Computed values

Formula, Space group, Theory, Remark, Enthalpy of formation [eV/atom]
WHfS3Se, P3m1, hybrid DFT (HSE06), doubtful: it includes the strain energy of another functional's geometry, -1.0
CdHg4Zn3Te8, R3m, r2SCAN+D3(BJ), doubtful: it includes the strain energy of another functional's geometry, -0.3
MgTi2Rh3, P4/mmm, hybrid DFT (HSE06), doubtful: it includes the strain energy of another functional's geometry, -1.0
Zr2Ti3MoC6, P4/mmm, DFT (PBEsol), -, -0.7
TaCoSi, F-43m, RPA@r2SCAN, -, -0.5
Mg2NiAl3, P63/mmc, r2SCAN+rVV10, -, -0.3
Zn3BiI3, Pm, DFT (PBEsol), -, -0.4
Ba3In2As4, C2/c, DFT (PBEsol), -, -0.9
Li2TiI6, R-3, r2SCAN+rVV10+SOC, -, -1.3
NaSr2LaTe4, P2/m, PET-OMAD-S (machine-learned potential), -, -1.5
HfZrTi2Ni4Ge4, Pm, PET-OMat-S (machine-learned potential), -, -0.7
KScC2O6, R-3, SevenNet-0 (machine-learned potential), -, -2.2